Computed values

formula	symmetry	functional	compression modulus [GPa]
triclinic Nb2CuNa3Sb2O12	P-1, No. 2	r2SCAN	87
trigonal titanium gold boride (Ti3Au2B4)	P-3m1, No. 164	r2SCAN	190
hexagonal Gd-Pb compound Gd5Pb3	P63/mcm, No. 193	r2SCAN	57
La3Y2Hf5N10	C2/m	r2SCAN	203